Calculated properties

| Compound | Space group | Case | expt. | Method | Remark | Result |
|---|---|---|---|---|---|---|
| AsPN2Br4 | Cm | - | - | PBE+D3(BJ) | - | direction-averaged hole mass m_h (harmonic mean) 1.885 m_e |
| orthorhombic HfSnO4 | Pmc21 | - | - | GLLB-SC | doubtful | direction-averaged hole mass m_h (harmonic mean) 1.888 m_e |
| tetragonal La2LuAlO6 | P4/mmm | - | - | r2SCAN | doubtful | direction-averaged hole mass m_h (harmonic mean) 0.882 m_e |
| tetragonal aluminium niobate | P-4m2 | - | - | LAK | doubtful | direction-averaged hole mass m_h (harmonic mean) 1.199 m_e |
| Sc2Ge2S5 | P-3m1 | - | - | rev-vdW-DF2 | - | direction-averaged hole mass m_h (harmonic mean) 0.559 m_e |
| orthorhombic sodium peroxide | Immm | -1.2% biaxial strain parallel to (010) | - | PBE | - | direction-averaged hole mass m_h (harmonic mean) 2.857 m_e; energy relative to the unstrained structure 1.426 meV per atom; mean in-plane stress σ_∥ (positive = tensile) -1.206 GPa |
| NaCl-type rubidium bromide | - | under 2 GPa | RbBr (cubic, Fm-3m) at ambient pressure: melting point = 682 °C, or 955 K | r2SCAN | - | direction-averaged hole mass m_h (harmonic mean) 1.292 m_e; T_m 1105 K |
| rhombohedral InGa2AlO6 | R3 | +2.25% [0001]/[11-20] shear strain | - | r2SCAN | doubtful | direction-averaged hole mass m_h (harmonic mean) 2.235 m_e |
| monoclinic Ba2LaTaO6 | C2/m | - | - | PBEsol | doubtful | direction-averaged hole mass m_h (harmonic mean) 1.555 m_e |
| trigonal PbZnS2 | P3m1 | - | - | rev-vdW-DF2 | - | direction-averaged hole mass m_h (harmonic mean) 0.525 m_e |
| monoclinic hafnium trisulfide | P21/m | +1.5% biaxial strain parallel to (001) | - | LDA | - | direction-averaged hole mass m_h (harmonic mean) 0.659 m_e; energy relative to the unstrained structure 3.929 meV per atom; mean in-plane stress σ_∥ (positive = tensile) 2.355 GPa |
| trigonal Se | P3221 | +2% uniaxial strain along [0001] | unstrained Se (trigonal, P3121): hole mass = 1.4 m_e (density-of-states) | optB88-vdW | - | direction-averaged hole mass m_h (harmonic mean) 0.246 m_e; energy relative to the unstrained structure 1.946 meV per atom; applied uniaxial stress (σ > 0 for tension) 1.213 GPa |